DFT results

DFT-HSE06 predicts that CeAgSi$_2$ (001) in Cmcm (6.2 Å thin film) has a theoretical energy band gap of 0.00 eV.

SevenNet-0 (machine-learned potential) gives TiNi$_8$ (110) in I4/mmm (15.8 Å thin film) a surface energy of 1.93 J m-2.

SevenNet-l3i5 (machine-learned potential) predicts that Eu2NiCuAl4 in Pm has a volume of 19.9 A^3/atom.

DFT-PBEsol gives Rb2VF2Cl4 in C2/m a bulk modulus B$_0$ of 11 GPa.

optB86b-vdW gives Ti6C2N in P42/mnm a DOS within ~0.4 eV of E$_F$ of 0.646 states/eV per atom.

rVV10 predicts that Pb at the Ti position in ordered TiW$_{0.5}$Mo$_{0.5}$Se$_4$ in Imm2 (1/4 substitution) has a DOS within ~0.4 eV of E$_F$ of 0.388 states/eV per atom.

DFT-r2SCAN gives Bi substituting for Pt (site 5 of 5) in Pt5Se9Te in P1 (1 in 10) (remark: doubtful: it includes the strain energy of another functional's geometry) an energy of substitution of 1.43 eV.

DFT-r2SCAN gives the (100) surface of CoPt8 in I4/mmm (12.4 Å film) a magnetic moment of 0.51 μB per atom.

DFT-PBEsol gives HfNiGe (110) in F$\bar{4}$3m (6.1 Å thin film) a surface energy of 2.40 J m-2.

DFT-r2SCAN gives MnAgIn$_2$S$_4$ in I$\bar{4}$2m a DOS within ~0.4 eV of E$_F$ of 0.297 states/eV per atom, a spin polarisation in the vicinity of the Fermi level of -48.17 % and a largest single-site spin moment (m$_{max}$) of 4.107 μB.

HISS predicts that NbRh$_2$Zn (100) in I4/mmm (6.1 Å thin film) has a DOS within ~0.2 eV of E$_F$ of 0.687 states/eV per atom.

DFT-HSE06 gives Ge at the As position in Ag$_3$AsS$_4$ (silver tetrathioarsenate) in Pmn2$_1$ (1/4 substitution) (remark: doubtful: a missing or small moment may come from starting with too little spin, or none) a theoretical maximum gap around the Fermi energy of 1.601 eV and a theoretical gap between the highest occupied and lowest unoccupied levels of 0.000 eV.